Calculated properties

At the HSEsol level, intermetallic Hf3Cu2Al7 [R-3m, rhombohedral] shows a computed VBM–CBM gap of 0.00 eV.
At the DFT-PBEsol level, intermetallic LaCuIn3 [I4mm, tetragonal] shows a density of electronic states g(E) within roughly 0.2 eV on either side of the Fermi level of 0.319 states/eV per atom.
According to hybrid DFT (HSE06), Tl2TeCl2Br4 [C2/m, monoclinic] has a conduction-band effective mass of 0.58 mₑ.
According to WC, Ca-site Sr in barium calcium iron oxide BaCaFe2O6 [P4/mmm, tetragonal] (on 1 of 4 sublattice sites) (remark: doubtful: it includes the strain energy of another functional's geometry) has a substitutional energy of -0.24 eV.